BiYO$_2$Te (space group #107), (1 0 0)-oriented surface, thickness t = 7.8 Å by DFT (LDA) => mean distance to the nearest neighbour 2.331 Å, distance between the film's outermost nuclei 8.159 Å, shortest distance between two atoms 2.100 Å
Pb$_3$SeTe$_2$ (space group #164), (11$\bar{2}$0)-oriented surface, thickness t = 4.6 Å by DFT-PBE => mean distance to the nearest neighbour 2.953 Å, distance between the film's outermost nuclei 2.492 Å, shortest distance between two atoms 2.851 Å
Ti$_3$MoN$_2$ (space group #44), (0 1 0)-oriented surface, thickness t = 8.3 Å by DFT-r2SCAN => mean distance to the nearest neighbour 2.021 Å, distance between the film's outermost nuclei 6.499 Å, shortest distance between two atoms 1.958 Å
MgCdZn$_2$Te$_4$ (space group #8), (0 1 0)-oriented surface, thickness t = 11.2 Å by DFT-PBE => mean distance to the nearest neighbour 2.689 Å, distance between the film's outermost nuclei 9.512 Å, shortest distance between two atoms 2.609 Å
orthorhombic bismuth selenide (space group #62), (0 0 1)-oriented surface, thickness t = 17.1 Å by DFT-PBE => mean distance to the nearest neighbour 2.779 Å, distance between the film's outermost nuclei 15.93 Å, shortest distance between two atoms 2.692 Å
high-temperature clinoenstatite (magnesium metasilicate) (space group #15), (0 0 1)-oriented surface, thickness t = 9.8 Å by DFT-PBEsol => mean distance to the nearest neighbour 1.687 Å, distance between the film's outermost nuclei 8.358 Å, shortest distance between two atoms 1.558 Å
epsilon-Au$_3$In, (1 0 0)-oriented surface, thickness t = 4.7 Å by DFT-PBEsol => mean distance to the nearest neighbour 2.905 Å, distance between the film's outermost nuclei 2.497 Å, shortest distance between two atoms 2.865 Å
Pb$_3$Cd$_2$Se$_5$ (space group #12), (0 1 0)-oriented surface, thickness t = 12.0 Å by DFT-r2SCAN => mean distance to the nearest neighbour 2.806 Å, distance between the film's outermost nuclei 9.126 Å, shortest distance between two atoms 2.723 Å
MgGaN (space group #129), (1 0 0)-oriented surface, thickness t = 7.9 Å by DFT-PBEsol => mean distance to the nearest neighbour 1.928 Å, distance between the film's outermost nuclei 6.737 Å, shortest distance between two atoms 1.794 Å
TaW (space group #65), (0 1 0)-oriented surface, thickness t = 9.2 Å by DFT-PBE => mean distance to the nearest neighbour 2.744 Å, distance between the film's outermost nuclei 6.956 Å, shortest distance between two atoms 2.690 Å
HfTiC (space group R3m), (11-20) surface, 4.8 Å film by DFT-PBEsol => mean distance to the nearest neighbour 2.074 Å, distance between the film's outermost nuclei 3.143 Å, shortest distance between two atoms 2.005 Å
NaAsF6 (space group Fm-3m), (001) surface, 8.1 Å film by DFT-PBEsol => mean distance to the nearest neighbour 1.823 Å, distance between the film's outermost nuclei 7.835 Å, shortest distance between two atoms 1.729 Å
beta-germanium nitride, (0001)-oriented surface, thickness t = 4.7 Å by DFT-PBE => mean distance to the nearest neighbour 1.804 Å, distance between the film's outermost nuclei 3.848 Å, shortest distance between two atoms 1.746 Å
LaYO$_3$ (lanthanum yttrium oxide) (space group #11), (0 1 0)-oriented surface, thickness t = 7.6 Å by DFT-PBE => mean distance to the nearest neighbour 2.224 Å, distance between the film's outermost nuclei 6.184 Å, shortest distance between two atoms 2.103 Å
InAl2Sb3 (space group P3m1), (11-20) surface, 9.0 Å film by DFT-PBE => mean distance to the nearest neighbour 2.714 Å, distance between the film's outermost nuclei 7.748 Å, shortest distance between two atoms 2.674 Å
ordered Sc$_{0.6}$Ga$_{0.4}$N (space group #12), (1 0 0)-oriented surface, thickness t = 4.5 Å by DFT-PBEsol => mean distance to the nearest neighbour 1.961 Å, distance between the film's outermost nuclei 3.309 Å, shortest distance between two atoms 1.858 Å
CsKSnCl6 (space group F-43m), (110) surface, 11.2 Å film by DFT-PBE => mean distance to the nearest neighbour 2.700 Å, distance between the film's outermost nuclei 10.75 Å, shortest distance between two atoms 2.448 Å
GaAlNAs (space group P3m1), (11-20) surface, 5.4 Å film by DFT-PBEsol => mean distance to the nearest neighbour 2.003 Å, distance between the film's outermost nuclei 4.538 Å, shortest distance between two atoms 1.810 Å
GeSSe (space group #11), two-dimensional (2D) nanosheet, 2L by PBE+D3(BJ) => mean distance to the nearest neighbour 2.461 Å, height between the outermost atoms 8.932 Å, mean spacing of the layers 5.877 Å
fluorite-type platinum dialuminide, (1 1 0)-oriented surface, thickness t = 12.6 Å by DFT-PBE => mean distance to the nearest neighbour 2.537 Å, distance between the film's outermost nuclei 10.35 Å, shortest distance between two atoms 2.519 Å
HfWFe$_2$ (space group #123), (1 1 0)-oriented surface, thickness t = 6.4 Å by DFT-PBEsol => mean distance to the nearest neighbour 2.503 Å, distance between the film's outermost nuclei 4.641 Å, shortest distance between two atoms 2.390 Å
Ga$_2$Al$_2$Sb$_3$As (space group #160), (11$\bar{2}$0)-oriented surface, thickness t = 4.3 Å by DFT-PBE => mean distance to the nearest neighbour 2.565 Å, distance between the film's outermost nuclei 2.866 Å, shortest distance between two atoms 2.434 Å
ZrGa$_3$, (100)-cut slab, around 10 angstroms thick, outermost gallium swapped out for aluminum by DFT-PBEsol => mean distance to the nearest neighbour 2.732 Å, height between the outermost atoms 7.902 Å, distance from a replaced site to the nearest atom of the rest of the film 2.700 Å
InS (indium monosulfide) (space group #194), two-dimensional (2D) nanosheet, 4L by PBE+D3(BJ) => mean distance to the nearest neighbour 2.531 Å, height between the outermost atoms 29.38 Å, mean spacing of the layers 8.069 Å